DFT results

Compound & Symmetry & System & Functional & Remark & Result \\
\hline
CrLu$_2$O$_6$ & P2$_1$2$_1$2$_1$ & - & DFT-r2SCAN & - & shear modulus μ 59 GPa; Young's modulus of elasticity 151 GPa \\
MgZnAlO$_5$B & Pbam & (201) facet & DFT-r2SCAN & may be polar & surface formation energy 1.37 J/m² \\
V$_2$HfO$_7$ & C2 & $\mathrm{He_{i}}$ & DFT-r2SCAN & - & change in total cell magnetisation on addition of one helium atom 0.00 Bohr magnetons \\
Nb$_3$LiO$_6$ & P6$_3$/mcm & - & DFT-r2SCAN & - & V/N 11.9 Å^3/atom \\